Calculated properties

diamond-cubic Ge in Fd-3m, Si on Ge's site next to interstitial Li, at the measured lattice, charge +1, C2v symmetry, local vibrational mode: the 4th highest of 6, shared by the defect's Si and Li by DFT (r2SCAN) => KE(defect Li)/KE(mode) 0.62, KE(defect Si)/KE(mode) 0.18, fraction of the mode's kinetic energy on a Ge atom 2.45 Å from the defect's Si atom (larger fraction of 2 such atoms) 0.07, mode KE fraction on one Ge at 2.45 Å from defect Si (lower of 2 values) 0.07, vibration angle of the defect's Li atom from a ⟨100⟩ direction 21 °
aqueous [Fe(C7H5O2)(H2O)5]²⁺, octahedral, sextet, ligand bound by 1 carboxyl O; ligand, in any protonation state: benzoate by B3LYP-D4/C-PCM with no outer waters => bond distance d(O–H) for the H with the most positive atomic charge 0.973 angstrom, ZPE correction 600.0 kJ/mol, coordination number of Fe 6
amorphous In-Ga-Zn oxide (In:Ga:Zn = 2:1:1), Ga atom (with a share of the trapped electrons; neighbours O at 1.87, 1.95 and 1.96 Å; nearest metal In at 2.66 Å; 1.62 Å from the defect) at an O vacancy with one H 2.3 Å away (charge -1; as H on metal; the missing O was bonded to 1 In, 1 Ga and 1 Zn; the metals nearest to the vacant site are Ga at 1.6 Å, In at 1.8 Å, Zn at 2.6 Å, Zn at 2.9 Å and Ga at 3.4 Å) by LAK on r2SCAN geometries (remark: such values missed their lab check; a learned potential made the glass; metals trap two of the electrons, and in HSE06 such forms are almost never as stable as charge +1) => NQCC C_Q for Ga-71 -26.2 MHz, asymmetry parameter of the nuclear quadrupole interaction 0.71
iridium thermal ALD on the Ir(100) surface by alternating Ir(acac)(CO)2 and H2 pulses, doses: 10 Pa for 2 s then 100 Pa for 10 s, with 5 s purges, acac: acetylacetonate by a mean-field microkinetic model on optB88-vdW//rev-vdW-DF2 (worse than guessing on published processes) (remark: this model missed its lab check; the model has no sink for the precursor's carbon, so any that stays limits growth; self-limited growth) => net growth per cycle of iridium at a deposition temperature of 200 °C 0.46 atoms/nm², net growth per cycle of iridium at a deposition temperature of 300 °C 1.2 atoms/nm², net growth per cycle of iridium at a deposition temperature of 400 °C 1.5 atoms/nm²
[Cu(C2H4NO2)2(H2O)2](aq) + e⁻ ⇌ [Cu(C2H4NO2)2]⁻(aq) + 2 H2O, ligand, in any protonation state: glycinate by r2SCAN-D4/SMD//B3LYP-D4 with 12 explicit outer waters (remark: the method's mean absolute error on like measurements is 0.30 V) => standard redox potential (vs. SHE) -0.45 V
unsupported 5-cation-layer Hf0.5Zr0.5O2 (111) slab cleaved from the monoclinic P21/c phase, 4 HF adsorbed on each side of the slab per 49 Å² cell, alternating Hf and Zr cation planes by r2SCAN+rVV10 (remark: not checked against measurements; sensitive to the arrangement of H; the k-mesh can miss a band edge) => electron affinity χ of the lower-E_vac face, referenced to the bulk conduction band minimum 3.57 eV
entrance complex for the NbI4 + SiCl3I abstraction channel of the gas-phase NbI5 + SiCl3 reaction, 2S+1 = 2 by PBE0-D3(BJ)//ωB97X-D3(BJ) (remark: not checked against measurements) => enthalpy relative to the separated reactants at 298 K -25.7 kJ/mol
YAG (YAG), Fe_Al center, Wyckoff position 24d, coordinated by 4 O at an average distance of 1.77 Å by r2SCAN with HSE06 band edges (remark: such peaks were too low in GaN; this method missed its lab check on levels) => PL band maximum ħω_max for radiative capture of a VBM hole in charge state -1 3.40 eV
monoclinic ZrO2 in P21/c, C on O's site next to Sc on Zr's site, charge +1, spin 1, on the O site with 3 Zr at a mean 2.09 Å, about C1 symmetry, nucleus: Zr with 6 O at 2.04 to 2.33 Å and 1 C at 2.46 Å, 2.46 Å from the atom with the most spin by DD-PBE0 on HSE06 geometries (remark: the isotropic part lacks core polarization) => ⁹¹Zr dipolar hyperfine term T (A∥ = a_iso + 2T) -5.35 MHz
amorphous SiOCN with 11 at.% H (Si40O40N18C10H14 model), reaction Si-O + H2S → Si-SH + H-O of one molecule with one Si-O bond, one representative bond, r = 1.61 Å, attacked atom Si (neighbors O ×2, N ×1, C ×1), leaving atom O (neighbors Si ×2, bond angle 152°) by r2SCAN+rVV10 (remark: barely checked against measurements; the glass is a bond-switching model; probably about 0.2 eV too low, to judge by coupled cluster on molecules; the attacked bond doesn't fully break) => saddle-point energy (isolated molecule + pristine glass taken as zero) 2.38 eV, transition-state energy above the molecule's lowest state beside the bond 1.94 eV
second intermediate in the aqueous cleavage of the Si-O bond of SiF3-OH by H3PO4 with H3O⁺, 3 further explicit waters, etchant at 1 mol/L, its parts already together, associative path; at this point: adduct by ωB97M-V/SMD//B3LYP-D4 => Wiberg index of the scissile Si–O bond to the leaving group 0.47, central Si atomic charge (IAO) 2.06 e, partial charge on the leaving oxygen from intrinsic atomic orbital analysis -0.73 e
4H-SiC in P63mc, Si on C's site next to interstitial F, on the hexagonal site of C, net spin 0 μB at charge +1 and 1 μB at charge 0, in a metastable form at charge +1 by DFT (r2SCAN) (remark: one charge is never the lowest (negative U); the carrier changes its orbital on the way; one vibration describes it poorly; such barriers missed their lab check, and real ones can be far lower) => classical hole-capture energy barrier from the crossing of the configuration-coordinate curves, initial charge 0 0.02 eV
bixbyite indium oxide in Ia-3, No. 206, (Mg_In + Va_In) complex, In sites with 6 O ligands, mean bond length 2.18 Å, and 6 O ligands, mean bond length 2.19 Å, net spin moment 3 μB when the charge is +1 and 2 μB when it is 0 by DD-r2SCAN (remark: the same atoms are lower as another defect; such values missed their lab check) => spectral width of the emission at T = 0 K (e⁻ capture, initial q = +1) 0.48 eV
amorphous SiO2 with 1.4 free OH groups per square nanometre, ligand transfer O* + BBr3 → O-BBr2* + Br*, which hands Br to a top Si atom (originally bonded to 4 O), A = 1.45 nm² per surface cell by ωB97M-V//r2SCAN+rVV10 (remark: not checked against measurements; one patch of a glass that a learned potential made; the site is in a strained three-membered ring; the surface is metastable, as it has a lower form) => Ea from the adsorbed state 0.35 eV, transition-state energy relative to the separated reactants -0.28 eV, activation energy of the reverse reaction 1.74 eV, Ea,overall (largest rise from any state to a later one) 0.35 eV
a Ge dangling bond (backed by three Ge) near the interface of SiO2 on Ge(001), 1.0 Å into the Ge from interface 2 by HISS (remark: one site in one model; the same calculation in HSE06 failed its lab check on Si and SiC) => spacing of the (q/q−1) and (q+1/q) charge transition levels, U_eff = ε(q/q−1) − ε(q+1/q), at q = 0 0.57 eV
the aqueous cleavage of the Zn-O bond of Zn(OH)(H2O)2-OZn(OH)(H2O)2 (a cluster model of an oxide of In, Ga, Zn or Sn, such as IGZO or ITO) by HF2⁻ with NH4⁺, 3 further explicit waters, etchant at 1 mol/L, its parts already together, an alternative to the lowest path found, a path on which the metal first binds the new group by ωB97M-V/SMD//B3LYP-D4 (remark: this method missed its lab check; the metal has fewer neighbors than in many solids, so may react far more easily than its film; the metal may hold too few waters; ωB97M-V's barriers on metals are below measured ones; forms with a further bridge, which can be much lower, were left out) => Gibbs energy of activation at 25 °C taken as the largest increase from the reactants or any preceding minimum 70.4 kJ/mol
gallium zinc oxide (amorphous, 1 Ga per 1 Zn), O atom (neighbours Ga at 1.89 Å (which has 4 O), Ga at 1.94 Å (5 O), Zn at 1.99 Å (3 O), Zn at 2.18 Å (4 O); 2.5 Å from the defect) at an O vacancy (charge 0; the missing O was bonded to 1 Ga and 3 Zn; nearest metals Zn at 1.5 Å, Ga at 1.7 Å, Zn at 1.8 Å, Zn at 2.5 Å and Ga at 3.3 Å) by r2SCAN with half a core hole (remark: such values missed their lab check; a learned potential made the glass) => O K-edge XAS onset shift vs. the same atom in the defect-free structure -0.11 eV, O K-edge absorption centroid shift relative to the same atom without the defect -0.09 eV
amorphous In-Ga-Zn-O (In:Ga:Zn = 1:4:1), O atom (neighbours Ga at 1.83 Å (which has 5 O), Ga at 1.93 Å (6 O), Zn at 2.10 Å (4 O), Ga at 2.12 Å (5 O); 3.88 Å from the defect) at an O vacancy (charge +2; the missing O was bonded to 1 In, 1 Ga and 1 Zn; nearest metals Zn at 2.2 Å, In at 2.4 Å, Ga at 2.7 Å, Ga at 3.2 Å and Ga at 3.8 Å), broadening of 1 eV, energy axis shifted so the ZnO peak matches experiment by LAK with a full core hole on r2SCAN geometries (remark: such values missed their lab check; a learned potential made the glass) => O K-edge onset energy (σ = 0.25 Mb) 532.68 eV, spectral centroid Ec of the oxygen K-edge absorption in the range 528 to 548 eV 539.21 eV, O K-edge NEXAFS peak position (1st of 3) 535.3 eV, absorption peak position E_peak at the O K edge (peak 2 of 3) 541.3 eV, O K-edge absorption peak energy (3rd of 3 peaks) 544.6 eV
Sn atom occupying an W site in amorphous Ni55W45, averaged over sites by RPBE on r2SCAN geometries (remark: the same calculation in r2SCAN missed its lab check; a learned potential made the glass; only 1 site gave a value; sites were chosen for an easy hop of the host's atom) => relative activation energy for vacancy hopping vs W (barrier difference less binding) -1.37 eV
amorphous In-Ga oxide (In:Ga = 2:1), Ga atom (with a share of the trapped electrons; neighbours O at 1.90, 1.96, 2.02 and 2.07 Å; nearest metal In at 2.71 Å; 4.5 Å from the defect) at interstitial H (charge -1; as a hydroxyl; nearest metals Ga at 2.3 Å, Ga at 2.4 Å, In at 2.6 Å, In at 2.8 Å and Ga at 3.0 Å) by LAK on r2SCAN geometries (remark: such values missed their lab check; a learned potential made the glass; it may ionize in a larger cell; metals trap two of the electrons, and in HSE06 such forms are almost never as stable as charge +1; includes a lasting rearrangement of the glass) => NQCC C_Q for Ga-71 6.5 MHz, asymmetry parameter of the nuclear quadrupole interaction 0.23
Ta(110) whose terrace holds 0.8 Cl atoms per nm², etch step *TaCl2 + *Cl → TaCl3(g) (the Ta is an adatom, and takes Cl from the terrace), A = 1.23 nm² per surface cell by r2SCAN+rVV10 (remark: not checked against measurements; a structure isn't fully relaxed; its electronic state is in doubt) => reaction energy with the products still adsorbed 0.57 eV, reaction energy of the product desorption step 5.19 eV
CrF3(01-12), fivefold site, reaction Cr(acac)* + 2 F* → Cr vacancy + CrF2(acac)(g) at a top Cr atom (originally bonded to 5 F), A = 1.27 nm² per surface cell by rev-vdW-DF2//r2SCAN+rVV10 (remark: not checked against measurements; includes a rearrangement of the surface; its electronic state is in doubt) => E_des of the etch product 5.71 eV
a single Pb adatom on bare InP(110) by HSE06//r2SCAN+rVV10 (remark: the same calculation in r2SCAN+rVV10 missed its lab check on barriers) => minimum activation energy for surface diffusion by hopping 0.411 eV, surface migration energy by the hopping mechanism, second easiest direction 0.895 eV
aqueous-phase conversion of [Y(C6H4O2)(H2O)7]⁺ to [Y(C6H4O2)(OH)(H2O)5] with release of H2O and H⁺, ligand, in any protonation state: catecholate by ωB97M-V/C-PCM//B3LYP-D4 with no outer waters and a literature proton hydration energy (remark: the same calculation in ωB97M-V/SMD missed its lab check) => pK_a at 25 °C 7.2
formation of Mo(O)2(OH)(NH2) and Mo(O)2F(OH) from HF and Mo(O)2(OH)(NHMo(O)2(OH)) in an aqueous medium, un-ionized molecules at 1 M in pure water, without explicit solvation by LC-ωPBE-D3(BJ)/SMD//B3LYP-D4 (remark: checked against only a few measurements; the continuum hydrates HF too weakly) => free-energy change ΔG from reactants to products at 25 °C -84.7 kJ/mol
Si dangling bond back-bonded to three Si atoms near the Al2O3/Si(001) interface, 0.5 Å into the Si from interface 2, the lower (001) face of Si against Al2O3, total charge 0, reaction: among the atoms of Si• + HCl, a step that breaks O-H by DFT (r2SCAN) (remark: one path at one site in one model; the start was held apart, and is no minimum; the path dips below its end; the start differs between HSE06 and r2SCAN; not checked against measurements) => ΔE = E_final − E_initial 0.20 eV
cubic TaC (tantalum carbide) in Fm-3m, No. 225, Cr_Ta center, Δμi ≤ 0 and vacancy E_f ≥ 0 as the only bounds on the rich limits, no limits from other compounds by DFT (r2SCAN) (remark: not checked against measurements) => dissolution energy of Cr from bulk Cr (Ta-rich) 0.60 eV, dissolution energy of Cr from bulk Cr (C-rich) -0.03 eV
initially bare diamond(100), with symmetric dimers (2×1), after adsorbing 15.8 HF per nm², removal of one surface atom as CF(g), 1.01 nm² cell by RPBE//r2SCAN+rVV10 (remark: not checked against measurements; an upper bound; r2SCAN+rVV10's magnetism here may be an artefact) => energy cost of removal at the easiest site found, with any ligands abstracted from the surface 7.99 eV
polar orthorhombic (Pca21) HfO2 with Tb on 6.25% of the cation sites and compensating vacancies on 1.56% of the O sites, stress-free, one quasi-random Hf30Tb2O63 cell by DFT-LDA => mean static k value at fixed strain 21.3, static relative permittivity εr along the long axis a at constant strain 19.0, static dielectric constant along b at fixed strain 23.0, ε33^S (static, polar axis c) 22.0
Si2N2O in Cmc21, F on O's site, net spin 1 μB at charge 0 and 0 μB at charge -1, in a metastable form at charge -1 by HSE06 + one-dimensional multiphonon theory (remark: one charge is never the lowest (negative U); such values missed their lab check badly, and real capture can be far faster) => direct multiphonon-emission cross section for conduction-band electron capture at 300 K, q = 0 1.2e-14 cm², direct multiphonon-emission cross section for conduction-band electron capture at 150 K, q = 0 1.3e-14 cm², direct multiphonon-emission cross section for conduction-band electron capture at 450 K, q = 0 1.3e-14 cm², electron capture coefficient Cn at 300 K by direct multiphonon capture, initial charge state 0 2.1e-07 cm³/s, thermal activation energy of σn near 300 K, electron capture at q = 0 0.00 eV
the second intermediate in the aqueous cleavage of the Si-N bond of SiF-NH at a corner of the cage Si4(NH)6, whose other corners bear H (a cluster model of silicon nitride) by water (helped by H3PO4), 3 further explicit waters, etchant at 1 mol/L, associative path; at this point: adduct by ωB97M-V/SMD//B3LYP-D4 => Wiberg index of the scissile Si–N bond to the leaving group 0.68
gaseous RhCp(NCMe), name: (acetonitrile)(cyclopentadienyl)rhodium by binary-encounter-Bethe (BEB) theory on Hartree-Fock orbitals with an ωB97M-V threshold (remark: not checked against measurements) => total electron impact ionisation cross-section at 8 eV 0.100 Å², total electron impact ionisation cross-section at 10 eV 0.553 Å², total electron impact ionisation cross-section at 12 eV 1.49 Å², total electron impact ionisation cross-section at 15 eV 3.47 Å², total electron impact ionisation cross-section at 20 eV 7.79 Å², total electron impact ionisation cross-section at 30 eV 14.5 Å²